{"compound": "Ti3Cu2Al4", "space_group": "C2/m", "system": "(010) surface, 6.4 Å film", "method": "hybrid DFT (HSE06)", "remark": "doubtful: it includes the strain energy of another functional's geometry", "surface energy per unit area [J/m²]": 1.9}
{"compound": "As2Co2Nd", "space_group": "I4/mmm, tetragonal", "system": "(101) slab, 7.4 Å slab", "method": "DFT-PBEsol", "electron work function [eV]": 4.4}
{"compound": "S3Sc6Se2", "space_group": "C2/m, monoclinic", "system": "(010) slab, 16.4 Å slab", "method": "hybrid DFT (HSE06)", "remark": "doubtful: it includes the strain energy of another functional's geometry", "surface energy per unit area [J/m²]": 1.0}
{"compound": "CGaTa2 MAX phase", "space_group": "P6_3/mmc, hexagonal", "system": "substitutional Ag impurity at the Ga site (Ag_Ga), 1 of 8 replaced", "method": "hybrid DFT (HSE06)", "substitution energy [eV]": 1.2}
{"compound": "Ir6MoV", "space_group": "P-6m2, hexagonal", "system": "neutral Ir vacancy (Vac_Ir) (site 2 of 2), 24-atom supercell, referenced to the pure elements", "method": "DFT (r2SCAN)", "energy of formation [eV]": 2.7}
{"compound": "AgAuCa6", "space_group": "I4/mmm, tetragonal", "system": "neutral Ar interstitial (Ar_i), 32-site supercell", "method": "DFT (r2SCAN)", "DOS near EF (about ±0.4 eV) [states/eV per atom]": 0.815}
{"compound": "SnPt4S10", "space_group": "P-1", "system": "In substituting for Pt (site 2 of 2), 1 in 8", "method": "PET-OMat-S (machine-learned potential)", "remark": "doubtful: it includes the strain energy of another functional's geometry", "substitution energy [eV]": 0.5}
{"compound": "Pd9AgBi2", "space_group": "P4/mmm", "system": "neutral O interstitial, 24-atom cell", "method": "r2SCAN+rVV10", "DOS near EF (about ±0.4 eV) [states/eV per atom]": 0.632}
{"compound": "CuMnSe2Tl", "space_group": "I-4m2, tetragonal", "system": "substitutional In impurity at the Mn site (In_Mn), 1 of 5 replaced", "method": "GAM", "remark": "not the ground state; doubtful: it includes the strain energy of another functional's geometry", "substitution energy [eV]": 1.3}
{"compound": "PbPdTi", "space_group": "F-43m, cubic", "system": "neutral antisite Pb on the Pd sublattice (Pb_Pd), 24-site supercell", "method": "PBEsol+DMFT", "largest persistent d-electron local moment in the paramagnet [μ_B]": 0.412, "maximum short-time (τ = 0) d-shell moment [μ_B]": 1.684}
{"compound": "AuMn2N", "space_group": "R-3m, rhombohedral", "system": "neutral Au vacancy (V_Au), 28-atom supercell, referenced to the pure elements", "method": "hybrid DFT (HSE06)", "remark": "doubtful: it includes the strain energy of another functional's geometry", "energy of formation [eV]": 1.1}
{"compound": "AlCa4Cu3", "space_group": "Pmm2, orthorhombic", "system": "substitutional Li impurity at the Cu site (Li_Cu) (site 1 of 3), 1 of 12 replaced", "method": "DFT (r2SCAN)", "DOS near EF (about ±0.4 eV) [states/eV per atom]": 0.638}
{"compound": "AlCu4Y5", "space_group": "P4/mmm, tetragonal", "system": "(110) slab, 4.9 Å slab", "method": "PET-OMat-S (machine-learned potential)", "surface energy per unit area [J/m²]": 0.9}
{"compound": "D011 nickel trialuminide", "system": "substitutional Hg impurity at the Al site (Hg_Al) (3-fold site), 1 of 24 replaced", "method": "hybrid DFT (HSE06)", "DOS near EF (about ±0.4 eV) [states/eV per atom]": 0.247}
{"compound": "Sc3Pt2Ag3", "space_group": "P31m", "system": "neutral Ag-on-Pt antisite, 24-atom cell, from the pure elements", "method": "hybrid DFT (HSE06)", "remark": "doubtful: it includes the strain energy of another functional's geometry", "energy of formation [eV]": 2.2}
{"compound": "zincblende zinc telluride", "system": "substitutional Sc impurity at the Zn site (Sc_Zn), 1 of 16 replaced", "method": "r2SCAN+rVV10", "substitution energy [eV]": -0.2}
{"compound": "Cd2S5Zn3", "space_group": "Cm, monoclinic", "system": "(010) slab, 5.8 Å slab", "method": "WC", "remark": "doubtful: it includes the strain energy of another functional's geometry", "surface energy per unit area [J/m²]": 0.6}
{"compound": "Cu2YZr3", "space_group": "P4mm, tetragonal", "method": "BLYP", "DOS near EF (about ±0.4 eV) [states/eV per atom]": 0.874}
{"compound": "Zr2TiGaC", "space_group": "Cmcm", "method": "SevenNet-l3i5 (machine-learned potential)", "transverse sound velocity vt of the polycrystalline aggregate [km/s]": 2.780, "elastic-constant Debye temperature TD [K]": 361.3}
{"compound": "Zr5Ru", "space_group": "P4/mmm", "system": "neutral Zr vacancy (site 2 of 3), 24-atom cell, Zr-rich", "method": "DFT-PBEsol", "energy of formation [eV]": 3.2}
{"compound": "A15 trichromium silicide", "system": "substitutional Pd impurity at the Cr site (Pd_Cr), 1 of 24 replaced", "method": "SOGGA", "remark": "doubtful: it includes the strain energy of another functional's geometry", "substitution energy [eV]": 1.6}
{"compound": "Sc4OsCl4", "space_group": "C2/c", "system": "(001) surface, 12.1 Å film", "method": "MACE-MPA-0 (machine-learned potential)", "surface energy per unit area [J/m²]": 0.8}
{"compound": "Ir3LaZn2", "space_group": "P6/mmm, hexagonal", "system": "neutral Ir vacancy (V_Ir), 36-atom supercell, referenced to the pure elements", "method": "vdW-DF-C09", "remark": "doubtful: it includes the strain energy of another functional's geometry", "energy of formation [eV]": 1.5}
{"compound": "Ba2CuGe4Pt3", "space_group": "P-4m2, tetragonal", "system": "neutral antisite Cu on the Pt sublattice (Cu_Pt) (4-fold site), 30-atom supercell, referenced to the pure elements", "method": "r2SCAN+SOC", "remark": "doubtful: it includes the strain energy of another functional's geometry", "energy of formation [eV]": 1.1}
{"compound": "BaRu2Ge2", "space_group": "Fddd", "method": "hybrid DFT (HSE06)", "DOS near EF (about ±0.2 eV) [states/eV per atom]": 0.177}
{"compound": "SiTi5", "space_group": "R32, rhombohedral", "system": "(10-10) slab, 4.3 Å slab", "method": "DFT (r2SCAN)", "surface energy per unit area [J/m²]": 2.0}
{"compound": "Cs2H2SSe", "space_group": "P-1", "method": "DFT-PBEsol", "median photon energy of the optical transitions [eV]": 7.389}
{"compound": "MgHg2Te3", "space_group": "Imm2", "method": "HLE16", "average electron effective mass [m₀]": 0.09}
{"compound": "CoFe2Pd3", "space_group": "P4/mmm, tetragonal", "system": "(110) slab, 7.5 Å slab", "method": "v2-sregTM", "magnetic moment per atom [Bohr magnetons per atom]": 1.5}
{"compound": "Ga2TeS", "space_group": "Cm", "system": "Si substituting for Ga (site 1 of 6), 1 in 18", "method": "r2SCAN+D3(BJ)", "a-axis lattice constant [Å]": 16.37, "unit-cell parameter b [Å]": 3.924, "lattice parameter c [Å]": 10.47, "average of the 4 shortest interatomic distances from the doping site [Å]": 2.245, "ΔV/V (per-atom volumes) [%]": -0.188}
{"compound": "GaIn4SeTe4", "space_group": "Imm2, orthorhombic", "system": "(100) slab, 8.5 Å slab", "method": "BEEF-vdW", "electron work function [eV]": 4.7}
{"compound": "DyHg", "space_group": "Pm-3m", "method": "LDA+U", "calculated band-gap energy [eV]": 0.0}